Simulation summary

GW (G0W0 from LDA) predicts that B1 FK (+1.5% strain along the [111] axis, no transverse cell relaxation) has a computed minimum direct band gap of 10.09 eV. Experiment gives unstrained FK (Fm-3m) a band gap of 10.8 eV.
LDA predicts that GaAlN2 (P3m1) (on the lattice of InAlN2) has a computed minimum direct band gap of 1.646 eV.